Q: What does r2SCAN meta-GGA give for Mn4InSnC2 (#187)?
A: The rigidity modulus is 61.3 GPa, the tensile modulus is 155 GPa, the negative ratio of transverse to axial strain is 0.27, the D_calc is 7.49 g/cc, the bulk modulus −V(∂P/∂V) is 110 GPa and the universal anisotropy index (5G_V/GR + KV/KR − 6) is 0.76.

Task: estimate the r2SCAN meta-GGA result for Ca2MgCu3Sn4 (#115).
Answer: rigidity modulus 25.2 GPa, tensile modulus 66.9 GPa, negative ratio of transverse to axial strain 0.32, D_calc 5.80 g/cc, bulk modulus −V(∂P/∂V) 62.8 GPa and universal anisotropy index (5G_V/GR + KV/KR − 6) 0.41

Q: What does r2SCAN meta-GGA give for Sc4W2In3C3 (#15)?
A: The rigidity modulus is 82.8 GPa, the tensile modulus is 204 GPa, the negative ratio of transverse to axial strain is 0.23, the D_calc is 7.75 g/cc, the bulk modulus −V(∂P/∂V) is 126 GPa and the universal anisotropy index (5G_V/GR + KV/KR − 6) is 0.04.

Task: estimate the r2SCAN meta-GGA result for RhPtAuIn (#47).
Answer: rigidity modulus 55.2 GPa, tensile modulus 151 GPa, negative ratio of transverse to axial strain 0.37, D_calc 15.4 g/cc, bulk modulus −V(∂P/∂V) 187 GPa and universal anisotropy index (5G_V/GR + KV/KR − 6) 0.72